Simulation summary

TaV2Mn3Sn2 (Amm2)
functional: PBE
remark: doubtful: it includes the strain energy of another functional's geometry
energy of mixing from V3Mn3Sn2 and Ta3Mn3Sn2 in the P-6m2 structure: 2.390 meV/atom